crystal, case, theory, remark, lattice thermal conductivity κ_L at 300 K for a boundary mean free path of 20 nm [W/(m·K)], lattice thermal conductivity κ_L at 300 K for a boundary mean free path of 100 nm [W/(m·K)], lattice thermal conductivity κ_L at 300 K for a boundary mean free path of 1000 nm [W/(m·K)]
4H-SiC, "calcium replacing silicon (CaSi), 4H structure, k site of the Si sublattice, defect charge +1, 3 unpaired spins, 1E20 defects/cm3, scattering by free electrons and holes omitted, mean over crystal directions", HSE06 (partly with r2SCAN force constants) + T-matrix and Boltzmann transport, "the same calculation in r2SCAN missed its lab check on dopants that give free carriers; the defect's scattering is probably a little low; leaves out scattering by the defect's spin or reorientation; from a small supercell, whose images affect the defect strongly", 24.5, 50.4, 81.7